First-principles data

- orthorhombic CaTaO2N (calcium tantalum oxynitride) in No. 62, (010) surface plane: r2SCAN IP 4.41 eV
- rock salt stannous telluride in No. 225, (100) surface plane: r2SCAN IP 4.18 eV